First-principles data

When orthorhombic Cr5Ti4V3 (Amm2, no. 38) is calculated with r2SCAN, the net magnetization is 0.00 μ_B/atom.
We ran r2SCAN on Nb3Fe8Ir (R3m) and found that its net magnetization is 1.50 μ_B/atom.
When monoclinic K3Mn2O8 (C2/m, no. 12) is calculated with r²SCAN+U, the net magnetization is 0.08 μ_B/atom.
When Ba4InO (I41/a) is calculated with r2SCAN, the net magnetization is 0.15 μ_B/atom.